First-principles data

r2SCAN predicts that Au2Cs4Te (I-42d, #122) has a mean Bader basin volume (Cs) of 40.8 Å³, a mean Bader basin volume (Au) of 51.4 Å³ and a mean Bader basin volume (Te) of 63.3 Å³. r2SCAN gives PtRhSr6 (P-31c, #163) a mean Bader charge (Sr) of 0.94 e, a mean Bader charge (Rh) of -3.05 e and a mean Bader charge (Pt) of -2.60 e. r2SCAN predicts that SnGa3Ni4Ca2 (P-4m2, #115) has a unscreened plasma energy of free electrons of 4.41 eV, a least unscreened plasma energy over polarisations of 3.33 eV, a lowest plasmon of 13.32 eV, a plasmonic quality −ε1/ε2 at 633 nm of 0.79, a sunlight absorbed by an opaque piece of 33 % and a daylight through a 10 nm film of 34 %. r2SCAN predicts that Zn4Nb (Imma, #74) has an interband ε2 (0.5 eV) of 30, an interband ε2 (0.75 eV) of 33, an interband ε2 (1 eV) of 33, an interband ε2 (1.25 eV) of 24, an interband ε2 (1.5 eV) of 22 and an interband ε2 (2 eV) of 19.